[r2SCAN-D4/SMD//B3LYP-D4] breaking of the Al-N bond in a cluster model of AlN, Al(OH)₂(H₂O)-NHAl(OH)₂(H₂O), on reaction with HCl in the aqueous phase, 3 additional explicit water molecules, 1 M preassociated etchant, direct pathway without adduct formation (remark: this method missed its lab check; includes the metal's uptake of water; the metal may hold too few waters; forms with a further bridge, which can be much lower, were left out): Gibbs free energy of association of the separated reactants into the reactant complex at 25 °C = -42.7 kJ mol⁻¹, G(TS) − G(separated reactants) at 25 °C for forming Al-Cl and breaking Al-N = 15.9 kJ mol⁻¹, Gibbs free energy of the product complex relative to the separated reactants at 25 °C = -80.1 kJ mol⁻¹
[r2SCAN-D4/SMD//B3LYP-D4] aqueous-phase B–N bond cleavage of B(NH₂)₂–NHB(NH₂)₂ by HF assisted by H₃O⁺ (cluster model of boron nitride), 3 extra explicit H2O, [preassociated etchant] = 1 M, associative mechanism (remark: this method missed its lab check): Gibbs free energy of association of the separated reactants into the reactant complex at 25 °C = -45.0 kJ mol⁻¹, relative Gibbs energy of TS1 (B-F formation, 25 °C, separated reactants taken as zero) = -20.1 kJ mol⁻¹, relative Gibbs energy of intermediate 1 (adduct, 25 °C, separated reactants = 0) = -71.3 kJ mol⁻¹, G(TS2) − G(separated reactants) for H transfer at 25 °C = -73.0 kJ mol⁻¹, Gibbs free energy of the second intermediate (adduct) relative to the separated reactants at 25 °C = -103.2 kJ mol⁻¹, ΔG(INT3, adduct) vs. separated reactants at 25 °C = -63.0 kJ mol⁻¹